Q: What does DFT (r2SCAN) give for H_O (one H in an O vacancy) in amorphous In2O3, modelled in 150-atom cells (q = +1, H–In = 1.89 and 2.09 Å, nearest O at 2.66 Å from H) (remark: a learned potential made the glass; this method's wavenumbers just missed their lab check)?
A: The highest harmonic vibrational frequency of H is 1382 cm^-1 and the Bader net charge on hydrogen is -0.49 e.

Task: estimate the DFT (r2SCAN) result for one H substituting for O in amorphous In-Mg-Zn oxide (In:Mg:Zn = 3:1:2) (Zn–H–In bridge in charge state +1, Zn–H 1.66 Å, H–In 2.32 Å, min. H···O separation 2.87 Å) (remark: a learned potential made the glass; this method's wavenumbers just missed their lab check).
Answer: highest harmonic vibrational frequency of H 1329 cm^-1 and Bader net charge on hydrogen -0.49 e

Task: estimate the DFT (r2SCAN) result for an O vacancy holding one H in amorphous In-Ta oxide (In:Ta = 5:1) (charge +1, with H bonded to In at 1.98 Å, Ta at 2.14 Å, In at 2.30 Å, and 2.66 Å from the nearest O) (remark: a learned potential made the glass; this method's wavenumbers just missed their lab check).
Answer: highest harmonic vibrational frequency of H 1258 cm^-1 and Bader net charge on hydrogen -0.53 e

Task: estimate the DFT (r2SCAN) result for H_i in a-In-Ge-O (In:Ge = 5:1) (defect charge -1, Ge–H bond of 1.52 Å, H to nearest O 2.02 Å) (remark: a learned potential made the glass; this method's wavenumbers just missed their lab check).
Answer: highest harmonic vibrational frequency of H 2137 cm^-1 and Bader net charge on hydrogen -0.34 e

Q: What does DFT (r2SCAN) give for interstitial H in amorphous Sn-Zn oxide (Sn:Zn = 1:1) (charge -1, with H bonded to Sn at 1.72 Å, and 2.40 Å from the nearest O) (remark: a learned potential made the glass; this method's wavenumbers just missed their lab check)?
A: The highest harmonic vibrational frequency of H is 1888 cm^-1 and the Bader net charge on hydrogen is -0.38 e.

Q: What does DFT (r2SCAN) give for an O vacancy holding one H in amorphous In-Sn oxide (In:Sn = 5:1) (charge +1, with H bonded to In at 2.06 Å, In at 2.13 Å, In at 2.15 Å, and 2.56 Å from the nearest O) (remark: a learned potential made the glass; this method's wavenumbers just missed their lab check)?
A: The highest harmonic vibrational frequency of H is 1108 cm^-1 and the Bader net charge on hydrogen is -0.51 e.

Q: What does DFT (r2SCAN) give for an O vacancy holding one H in amorphous Sn-Zn oxide (Sn:Zn = 2:1) (q = +1, H–Zn = 1.60 and 1.74 Å, nearest O at 2.71 Å from H) (remark: a learned potential made the glass; this method's wavenumbers just missed their lab check)?
A: The highest harmonic vibrational frequency of H is 1684 cm^-1 and the Bader net charge on hydrogen is -0.42 e.

Task: estimate the DFT (r2SCAN) result for one H substituting for O in amorphous In-Hf-Zn oxide (In:Hf:Zn = 3:1:2) (q = +1, H–Hf = 1.96 and 2.00 Å, nearest O at 2.43 Å from H) (remark: a learned potential made the glass; this method's wavenumbers just missed their lab check).
Answer: highest harmonic vibrational frequency of H 1734 cm^-1 and Bader net charge on hydrogen -0.63 e

Q: What does DFT (r2SCAN) give for a-In-Sn-Zn-O (In:Sn:Zn = 1:1:1) containing an H_i defect (q = -1, H–In = 1.69 and 2.31 Å, nearest O at 2.33 Å from H) (remark: a learned potential made the glass; this method's wavenumbers just missed their lab check)?
A: The highest harmonic vibrational frequency of H is 1879 cm^-1 and the Bader net charge on hydrogen is -0.32 e.

Q: What does DFT (r2SCAN) give for one H substituting for O in amorphous In-Ga-Sn oxide (In:Ga:Sn = 4:1:1) (q = +1, H–In = 1.78 and 1.90 Å, nearest O at 2.77 Å from H) (remark: a learned potential made the glass; this method's wavenumbers just missed their lab check)?
A: The highest harmonic vibrational frequency of H is 1818 cm^-1 and the Bader net charge on hydrogen is -0.42 e.